rMS-RPBEl run on Ca2MgHf9N3 (P-3m1) (remark: doubtful: it includes the strain energy of another functional's geometry) finished: enthalpy of mixing ΔH_mix from the Pm-3m end members MgHf3N and CaHf3N = 15.95 meV per atom